An indium-vacancy complex (In_Ge–V_Ge) in diamond-cubic germanium (space group No. 227) (total magnetic moment 1 μB for q = 0 and 0 μB for q = -1) was studied in HSE (remark: it has rearranged away from the named sites; a lower electronic state was found; the spin is unsure; depends on the cell's size), where its generalised configuration coordinate offset ΔQ between the 0 and -1 charge states equals 0.82 amu^½ Å and its largest single-atom relaxation between charge states 0 and -1 equals 0.03 angstrom. Within HSE, a strontium atom occupying a gallium lattice site (Sr_Ga) in beta-gallium oxide (space group No. 12) (charge +2, spin 3/2, on the Ga site with 6 O at a mean 2.00 Å, about Cs symmetry, nucleus: O with 3 Ga at 1.87 to 2.09 Å, 2.33 Å from the atom with the most spin, mean of 2 alike) (remark: a lower, rearranged state exists; a state with opposed spins is lower; the ground state is unsure) is found to have an oxygen-17 hyperfine interaction tensor eigenvalue closest to zero of -5.11 MHz, a ¹⁷O principal hyperfine coupling constant (middle by magnitude) of -5.31 MHz, a ¹⁷O principal hyperfine coupling constant (largest in magnitude) of -66.4 MHz and a core contribution to the ¹⁷O Fermi contact term of 17.5 MHz. Within PBEsol + Landauer transport, the symmetric tilt grain boundary in hcp Ti with tilt axis [1-210] and grain boundary plane (30-31) (remark: the same calculation in r2SCAN missed its lab check; its magnetic state is unsure) is found to have a specific resistance of 2.44 fΩ m², a mean electron reflectivity of 60.3 % and a ballistic Landauer conductance per unit area of 0.2470 ×10¹⁵ S/m². Within HSE06-D3(BJ)//r²SCAN+rVV10, the reaction CBr4(g) → CBr3* + Br* (dissociative adsorption) at two atoms of one trimer (bare As and bare As) on clean GaAs(111)B-2×2 (1.66 nm² cell) (remark: not checked against measurements) is found to have an E_ads before reaction (negative = bound) of -0.75 eV and an overall reaction energy, from the separated reactants to the product of -1.29 eV. Within ωB97M-V without VV10//ωB97X-D3(BJ), gaseous TeH(NiPr2) (name: (diisopropylamido)hydridotellurium) is found to have a dipole moment of 1.09 D. Within r²SCAN molecular dynamics, one impact of a neutral 50 eV Ar atom on Si(100)-(2×1), with one H on each dimer atom (incident at 75° from the normal, on a line that passes 1.98 Å from H 1.4 Å above the top and 1.01 Å from H 1.4 Å above the top, slab at 0 K) (remark: one trajectory, not a mean) is found to have a kinetic energy of the remaining atoms at the end of the simulation (297 fs) of 5.57 eV, a ΔPE at the last time step (297 fs) of 11.93 eV and an energy dissipated by the damping representing the surrounding solid by the end of the 297 fs run of 1.92 eV. Within r²SCAN ΔSCF on r²SCAN+rVV10 geometries, an F atom (bonded to Cl; accepting an H bond from N; one of 3 alike) of intact adsorbed ClF3 on a-Si3N4 with 4.3 NH2/nm² and 4.3 NH/nm² (adsorption density 0.86 nm⁻²) (remark: not checked against measurements; one small patch, and a learned potential made the glass; the surface is metastable, as it has a lower form; at best metastable, as a reacted form is lower) is found to have an initial-state part of the F 1s BE shift, referenced to F bonded to Cl in gaseous ClF3, mean over 3 such atoms of -2.77 eV. The band of the O-H stretch of OH bonded to Ga and W (one mode per cell) at the reacting site after the step O-WF5* + H2O → O-WF4(OH)* + HF (earlier: WF6 binds at O-H and loses F as HF) on amorphous InGaZnO4 with 6.9 OH/nm² (lateral cell size 1.2 nm²) was studied in r²SCAN+rVV10 (remark: not checked against measurements; one small patch, and a learned potential made the glass; the product may have lower forms), where its IR intensity per cell with the field normal to the surface equals 59 km/mol. An O atom (bonded to 2 Ga and 2 Zn; 2.67 Å from the defect) at interstitial H (charge -1; as H on metal; nearest metals Zn at 1.6 Å, Zn at 1.6 Å, Ga at 2.7 Å, Ga at 3.0 Å and Ga at 3.4 Å) in non-crystalline Ga-Zn oxide of metal composition Ga:Zn = 1:1 was studied in LAK on r²SCAN geometries (remark: such values missed their lab check; a learned potential made the glass; usually not the lowest form at this charge; includes a lasting rearrangement of the glass), where its ¹⁷O NMR quadrupolar coupling parameter C_Q equals -2.33 MHz. A pair made of a fluorine atom occupying an oxygen lattice site and a fluorine atom occupying an oxygen lattice site (F_O–F_O) in rutile titanium dioxide (charge 0, spin 1, about C2 symmetry, nucleus: F with 3 Ti at 2.12 to 2.14 Å, part of the defect, 4.06 Å from the atom with the most spin, mean of 2 alike) was studied in HSE (remark: in a test radical the isotropic part was over 25% off the all-electron value), where its a_iso(¹⁹F) equals -0.01 MHz and its anisotropic ¹⁹F hyperfine constant b (A∥ = a + 2b) equals 0.49 MHz. the pre-reactive complex for the protonolysis reaction NiCl2 + CH3SH → Ni(CH3S)Cl + HCl in the gas phase (triplet state) was studied in r²SCAN-D4//ωB97X-D3(BJ) (remark: not checked against measurements), where its ΔH(298 K) relative to separated reactants equals -99.5 kJ mol⁻¹. A Si atom (bonded to 4 Si at 2.34 to 2.37 Å; 3.8 Å from the defect's centre; 6.5 Å into the Si from the other interface) at a Si vacancy (charge 0; 8.6 Å into the Si from the interface) in a stack of SiO2 on Si(110) was studied in r²SCAN ΔSCF on HSE06 geometries (remark: atoms' shifts narrowly missed their lab check; one small model of the interface; the frozen core made Si's shifts 12% too large in test molecules), where its binding-energy shift of the Si 2p photoemission line from its mean position in the defect-free Si interior equals -0.10 eV. Within HSE06 on r²SCAN+rVV10 geometries, wurtzite Al0.75Sc0.25N alloyed with Zn and Zr at 2.08% and 2.08% of the cation sites, respectively (cell relaxed to zero stress, single Al34Sc12ZrZnN48 SQS, lowest-energy polarization inversion path found with no imposed uniformity, 48 f.u.) (remark: not checked against measurements) is found to have a switching barrier E_b of 69.2 meV per formula unit. Within DFT-LDA, polar orthorhombic (Pca2_1) Hf0.5Zr0.5O2, Sr on 3.12% of cation sites, compensating O vacancies on 1.56% of O sites, uncompensated O vacancies on 3.12% of O sites (zero stress, one Zr16Hf15SrO61 special quasirandom structure (SQS)) (remark: not checked against measurements) is found to have a mean static dielectric constant at fixed strain of 24.1, a tr(ε_∞)/3 of 5.85, a static relative permittivity ε_r along the long axis a at constant strain of 21.5, a constant-strain static dielectric constant, b-axis component of 25.7 and a static dielectric constant along the polar c axis at fixed strain of 25.2. the H3PO4-promoted aqueous-phase hydrolysis of the Ge-Si linkage in the GeH(SiH3)(OH)-SiH3 cluster representing SiGe (1 M etchant, +3 explicit H2O, direct reaction, no adduct formed) was studied in r²SCAN-D4/SMD//B3LYP-D4 (remark: this method missed its lab check), where its free energy of the pre-reaction complex with respect to the isolated reactants at 25 °C equals 19.1 kJ mol⁻¹, its G_rel(TS1) for Ge-O formation, Ge-Si scission and H transfer (T = 25 °C, separated reactants = 0) equals 161.4 kJ mol⁻¹, its G_rel(INT1), separated-reactant reference, cleaved bond with a new group on the center, 25 °C equals 155.6 kJ mol⁻¹, its Gibbs free energy of the second intermediate (bond cleaved, new group on the central atom) relative to the separated reactants at 25 °C equals 158.5 kJ mol⁻¹ and its ΔG_PC relative to isolated reactants (T = 25 °C) equals -7.8 kJ mol⁻¹. the reaction Al(N(CH3)2)2(EtCp)* → Al(N(CH3)2)2* + (EtCp)* on Al/Co-terminated CoAl(110) was studied in harmonic transition-state theory on optB88-vdW//rev-vdW-DF2 (remark: the same calculation in rev-vdW-DF2 missed its lab check on barriers; an adsorbate's ring lies on the surface, and has nearly left its metal), where its log10 of the forward rate constant in s⁻¹ at 200 °C equals 9.6, its log10 of the forward rate constant in s⁻¹ at 300 °C equals 10.3 and its log10 of the forward rate constant in s⁻¹ at 400 °C equals 10.9. Within r²SCAN+rVV10 on r²SCAN geometries, one impact of a neutral 25 eV Ar atom on hydroxylated monoclinic HfO2(-111), 2.3 terminal and 2.3 bridging OH groups per square nanometre (incident at 0° to the surface normal, trajectory 0.89 Å and 1.97 Å from two O atoms at depths of 1.8 Å and 1.3 Å below the top respectively, 0 K slab, snapshot at peak projectile force) (remark: not checked against measurements; one trajectory, not a mean) is found to have a potential energy referenced to the undisturbed surface and a distant projectile of 12.97 eV. Within rev-vdW-DF2//r²SCAN+rVV10, SiMe3(NHSiMe3) adsorbed on fluorinated bixbyite In2O3(111), with 3.4 bridging F per nm² (molecular adsorption, coverage 0.56 nm⁻²) (remark: not checked against measurements) is found to have a binding energy to the surface (negative if bound) of -0.81 eV. An ordered monolayer of the phosphonic acid C18H39O3P (R-PO(OH)2 → RPO3H* + ½ H2, R = octadecyl) on adsorbate-free Ir(111) surface was studied in BEEF-vdW on rev-vdW-DF2 geometries (remark: not checked against measurements; a thicker slab probably binds a little more strongly; a small difference, which magnifies errors; at one density or more, a proton has passed between the heads, so the equation gives their average form), where its energy change per molecule added on taking the packing density from 3.93 to 4.49 per nm² (negative if energy is released) equals -1.3 eV and its energy change per molecule added on taking the packing density from 4.49 to 5.24 per nm² (negative if energy is released) equals -2.2 eV. A C atom (bonded to H, 2 C and Ru; one of 4 alike) of intact adsorbed (2,4-dimethylpentadienyl)(ethylcyclopentadienyl)ruthenium on bare W(110) slab (adsorption density 0.88 nm⁻²) was studied in PBEsol ΔSCF on r²SCAN+rVV10 geometries (remark: not checked against measurements; partly dissociated, with a bond stretched by over 18%; a charge-transfer final state, so the main line may lie higher), where its core-level C 1s binding-energy shift (relative to C bonded to H, 2 C and Ru in gaseous Ru(EtCp)(dmpd), a mean over 4 such atoms, after adding the adsorbate-free surface's work function) equals -0.51 eV. Within r²SCAN+rVV10//rev-vdW-DF2, the reaction AlH(CH3)2* → AlH(CH3)* + CH3* on Al-terminated θ-CuAl2(001) precovered with 1.1 iPr-amd per nm² (1.83 nm² cell, iPr-amd: N,N'-diisopropylacetamidinate) (remark: the same calculation in rev-vdW-DF2 missed its lab check on clean surfaces' barriers; the clean surface's cell may differ in width) is found to have a difference in gas-referenced transition-state energy between the covered and clean surfaces (covered − clean) of 0.04 eV. An O atom (bonded to 1 Ga and 3 Zn; 2.55 Å from the defect) at an O vacancy with one H 2.6 Å away (charge -1; as H on metal; the missing O was bonded to 1 Ga and 2 Zn; the metals nearest to the vacant site are Zn at 1.4 Å, Zn at 1.5 Å, Zn at 1.8 Å, Ga at 2.5 Å and Zn at 2.9 Å) in amorphous Ga-Zn oxide (Ga:Zn = 1:5) was studied in HSE06 on r²SCAN geometries (remark: such values missed their lab check; a learned potential made the glass; it may ionize in a larger cell; metals trap two of the electrons, and in HSE06 such forms are almost never as stable as charge +1), where its ¹⁷O NMR quadrupolar coupling parameter C_Q equals -3.16 MHz. Within r²SCAN, a free-standing 1.85 nm thick (111) film of TiAl (space group P4/mmm) (indices of the four-atom cell, 8 atomic layers, 300 K, current along [11-2]) (remark: not checked against measurements; a lower magnetic state may have been missed; magnetic here, unlike the bulk, perhaps spuriously; functionals differ widely on its moments) is found to have a ballistic conductance per unit width of 11.0 G₀/nm, a ballistic electrical conductance divided by cross-section area of 0.461 ×10¹⁵ S/m², a ratio of ballistic conductance per cross-sectional area to that of the bulk of 0.580, a CRTA conductivity divided by the bulk value at identical τ of 0.451 and a majority-spin ballistic conductance fraction G_maj/(G_maj + G_min) of 53 %. The reaction N2H4 → NHNH2* + H* (dissociative adsorption) on bare monoclinic-phase ZrO2(-111) (periodic cell with a 1.33 nm² cross section) was studied in RPBE//r²SCAN+rVV10 (remark: not checked against measurements), where its adsorption energy E_ads of the reactant (negative = exothermic) equals -0.84 eV, its ΔE from reactants at infinite separation to product equals -0.22 eV and its energy of reaction from the separated reactants to the product, minimized over the sites tried equals -0.57 eV.